LaIrAuSn₂ in P2₁/m, monoclinic
functional: DFT (r2SCAN)
calculated energy gap including spin-orbit interaction: 0.00 eV

Fe₂Pd₂Pt in Immm, orthorhombic
functional: DFT (r2SCAN)
calculated energy gap including spin-orbit interaction: 0.00 eV

Sc3GaTe2 in C2/m
functional: hybrid DFT (HSE06)
calculated energy gap including spin-orbit interaction: 0.00 eV

NiSnGe in Pnma, orthorhombic
functional: DFT (r2SCAN)
calculated energy gap including spin-orbit interaction: 0.00 eV

Pd9Cu2Sb in P4/mmm
functional: DFT (r2SCAN)
calculated energy gap including spin-orbit interaction: 0.00 eV

Rb₂TlTeS in P2₁/m, monoclinic
functional: r2SCAN+rVV10
calculated energy gap including spin-orbit interaction: 0.00 eV

Ca₂AgAu₆ in P3̄m1, trigonal
functional: DFT (r2SCAN)
calculated energy gap including spin-orbit interaction: 0.00 eV

ordered BaCuSb₀.₅P₀.₅ in P6̄m2, hexagonal
functional: hybrid DFT (HSE06)
calculated energy gap including spin-orbit interaction: 0.00 eV

SrIr₂In₈ in Pbam, orthorhombic
functional: DFT (r2SCAN)
calculated energy gap including spin-orbit interaction: 0.00 eV

Cu₁₂Sb₃AsS₁₆ in Amm2, orthorhombic
functional: hybrid DFT (HSE06)
calculated energy gap including spin-orbit interaction: 0.47 eV

La₈CoRhAu₂ in P2/m, monoclinic
functional: DFT (r2SCAN)
calculated energy gap including spin-orbit interaction: 0.00 eV

Li2SrAu2Sb2 in R-3m
functional: hybrid DFT (HSE06)
calculated energy gap including spin-orbit interaction: 0.00 eV

Na4In3AsS8 in R-3m
functional: hybrid DFT (HSE06)
calculated energy gap including spin-orbit interaction: 2.17 eV

TiTa3V8 in P3m1
functional: DFT (r2SCAN)
calculated energy gap including spin-orbit interaction: 0.00 eV

Y₃GeTe₂ in C2/c, monoclinic
functional: hybrid DFT (HSE06)
calculated energy gap including spin-orbit interaction: 0.00 eV

CrPt8 in I4/mmm
functional: DFT (r2SCAN)
calculated energy gap including spin-orbit interaction: 0.00 eV

WFePt₂ in Pmmm, orthorhombic
functional: DFT (r2SCAN)
calculated energy gap including spin-orbit interaction: 0.00 eV

CaSnGe in P3m1
functional: hybrid DFT (HSE06)
calculated energy gap including spin-orbit interaction: 0.00 eV

La₃SbAs₂ in Immm, orthorhombic
functional: hybrid DFT (HSE06)
calculated energy gap including spin-orbit interaction: 0.00 eV

Ca₃Bi₂O in Cmcm, orthorhombic
functional: hybrid DFT (HSE06)
calculated energy gap including spin-orbit interaction: 0.00 eV

Sr₅Au₂N₂ in C2/m, monoclinic
functional: hybrid DFT (HSE06)
calculated energy gap including spin-orbit interaction: 0.00 eV

La₂Cu₄AuGa₃ in P4̄m2, tetragonal
functional: DFT (r2SCAN)
calculated energy gap including spin-orbit interaction: 0.00 eV

AgCu₂SbTe₄ in I4̄2m, tetragonal
functional: hybrid DFT (HSE06)
calculated energy gap including spin-orbit interaction: 0.00 eV

Ba3In2Sn9 in Immm
functional: DFT (r2SCAN)
calculated energy gap including spin-orbit interaction: 0.00 eV